DFT results

At the r²SCAN+rVV10 level, hexagonal BaPdTe [P-6m2] shows an in-plane (ab) hole effective mass of 0.15 m₀ and a hole mass parallel to the c-axis of 0.97 m₀. At the r²SCAN+U level, monoclinic Cr2MgO6 [C2/m] shows a m_h* (∥ b) of 1.5 m₀ and a m*_h,a of 8.1 m₀. According to r²SCAN+rVV10, Ra2H2Po [I4/mmm] has an in-plane (ab) hole effective mass of 0.96 m₀ and a hole mass parallel to the c-axis of 26 m₀. At the r2SCAN meta-GGA level, monoclinic F4O2PuRb2 [C2/m] shows a m_h* (∥ b) of 29 m₀.